Computed values

r2SCAN meta-GGA gives LiNiO2 in #12 a daylight transmittance at a film thickness of 10 nm of 60 %, a plasmonic quality factor −ε_1/ε_2 at 633 nm of 0.00, an optical reflectivity at a wavelength of 633 nm of 26 %, a reflectance contrast between polarisations at 633 nm of 13 points, a ⟨ε_2^inter⟩ (λ = 800–2500 nm) of 3.1 and a ⟨σ_abs⟩/V over the 700–1350 nm band for a small sphere in H₂O of 3.4 μm² per μm³.

r2SCAN meta-GGA predicts that Zr2Co2Pb in #65 has a theoretical density of 9.22 g/cm3, an energy above the lowest-energy combination of other phases of 36 meV per atom, a cohesion energy of 4.99 eV atom⁻¹ and a density of states at the Fermi level of 0.65 per eV per atom.

r2SCAN meta-GGA predicts that CuAu-ordered InAlAs2 in P-4m2 has an E_form of -0.49 eV atom⁻¹.

r2SCAN meta-GGA gives Co7Ni6 in #166 a modulus of rigidity of 68 GPa and a Young's modulus of 182 GPa.

r²SCAN+U predicts that Bi2FeO6 in #149 has an incompressibility of 138 GPa.

derived from displacements and Berry phases for the dielectric response (r²SCAN) predicts that BaCa2RhO5 in #71 has a lowest polar phonon frequency of 75 cm⁻¹.

r²SCAN+rVV10 predicts that CoPt3 in Pm-3m has a theoretical density of 18.66 g/cm3, an energy above the lowest-energy combination of other phases of -2 meV per atom, a cohesion energy of 5.97 eV atom⁻¹ and a density of states at the Fermi level of 0.79 per eV per atom.

r2SCAN meta-GGA predicts that Sm3Mg4Ga4 in #71 (remark: 4f moments left out) has a net magnetic moment μ of 0.00 μB/atom.

r2SCAN meta-GGA predicts that Hf3InC2 MAX phase has an E_form of -0.94 eV atom⁻¹.

r²SCAN+rVV10 predicts that ZnAl2GeN4 in #121 has a theoretical density of 4.76 g/cm3, an energy above the lowest-energy combination of other phases of 9 meV per atom and a cohesion energy of 5.07 eV atom⁻¹.

r²SCANh predicts that Cu2SnSeS2 in #9 has a cell volume per atom of 21.0 Å^3/atom.

r2SCAN meta-GGA predicts that Sc2PdGe in P21/m has a cell volume per atom of 19.1 Å^3/atom.

r2SCAN meta-GGA predicts that a (210)-oriented ThMg surface in #221 has an electron work function of 3.37 eV.

r2SCAN meta-GGA predicts that YZr4N6 in C2/m has a theoretical density of 6.05 g/cm3, an energy above the lowest-energy combination of other phases of 120 meV per atom, a cohesion energy of 6.85 eV atom⁻¹ and a density of states at the Fermi level of 0.18 per eV per atom.

rev-vdW-DF2 predicts that GeAsTe in C2/m has a cell volume per atom of 27.5 Å^3/atom.

r²SCAN+U gives Li3CuFe2O6 in #12 a cell volume per atom of 8.9 Å^3/atom.

r²SCAN+rVV10 predicts that a (102)-oriented Be2TeSe surface in #122 has a surface energy per unit area of 0.62 J/m2.

r2SCAN meta-GGA gives ScAgAl2 in #123 a ρ_ph(300 K) along the best-conducting direction (r2SCAN) of 9.65 uOhm cm, a resistivity anisotropy ρ_max/ρ_min (r2SCAN) of 1.01, a ρ_ph(77 K) from Ziman's formula with r2SCAN of 1.32 uOhm cm, a phonon-limited temperature coefficient of resistivity α (r2SCAN, 300 K) of 0.375 % per K, an electron transport lifetime τ_tr at 300 K (Drude model, r2SCAN) of 15.0 fs and an intraband plasma energy at the r2SCAN level of 5.80 eV.

r²SCAN+D4 gives Y2Te5 in Cmcm an E_form of -1.21 eV atom⁻¹.

r2SCAN meta-GGA gives FeSiB in #63 (spin-unpolarized) an E_form of 0.15 eV atom⁻¹.

r2SCAN meta-GGA predicts that ZrGe in #198 has a net magnetic moment μ of 0.00 μB/atom.

optB86b-vdW gives CaAg2(CO3)2 in R-3 a cell volume per atom of 12.5 Å^3/atom.

r2SCAN meta-GGA gives a (010)-oriented Y2Ti3O9 surface in #62 a surface energy per unit area of 1.22 J/m2.

r2SCAN meta-GGA predicts that Ce5Zr3O16 in #21 has a computed E_gap of 2.16 eV.